Calculations on tetragonal barium tin technetium oxide (Ba2SnTcO6) in P4/mmm (transition: Néel) with HSE06 fit to orders yield a Néel temperature in the mean-field approximation from a fit to HSE06 energies of magnetic configurations of 1151 K, a Curie-Weiss temperature from HSE06 energy mapping of -1360 K, a magnon bandwidth from HSE06 energy mapping of 212 meV and a spin-wave speed c from a spin model fitted to HSE06 energies of magnetic orderings of 71.0 km s⁻¹.
With HSE06 fit to orders, we obtain for cubic V2SiO4 in Fd-3m (transition: Néel) a Néel temperature in the mean-field approximation from a fit to HSE06 energies of magnetic configurations of 702 K and a Curie-Weiss temperature from HSE06 energy mapping of -2169 K.
Calculations on orthorhombic vanadium oxide (VO) in Pmmn (transition: Néel) with HSE06 fit to orders yield a Néel temperature in the mean-field approximation from a fit to HSE06 energies of magnetic configurations of 1272 K, a Curie-Weiss temperature from HSE06 energy mapping of -2457 K, a magnon bandwidth from HSE06 energy mapping of 241 meV and a spin-wave speed c from a spin model fitted to HSE06 energies of magnetic orderings of 65.8 km s⁻¹.
With HSE06 fit to orders, we obtain for monoclinic YMnSiO5 in C2/c (transition: Néel) a Néel temperature in the mean-field approximation from a fit to HSE06 energies of magnetic configurations of 35 K, a Curie-Weiss temperature from HSE06 energy mapping of -44 K, a magnon bandwidth from HSE06 energy mapping of 5 meV and a spin-wave speed c from a spin model fitted to HSE06 energies of magnetic orderings of 2.3 km s⁻¹.